Computed values

According to LDA, tetragonal (P42/nmc) ZrO2 with Ga on 6.25% of the cation sites and V on 6.25% of the cation sites (stress-free, one quasi-random Zr28Ga2V2O64 cell) (remark: the same calculation in r2SCAN+rVV10 missed its lab check; the tetragonal cell is distorted, and is tetragonal only on average) has a ⟨ε^S⟩, static relative permittivity of 32.9, a smallest principal static relative permittivity, strain-clamped of 20.4, an intermediate principal static κ at fixed strain of 35.9 and a largest principal static dielectric constant at fixed strain of 42.3.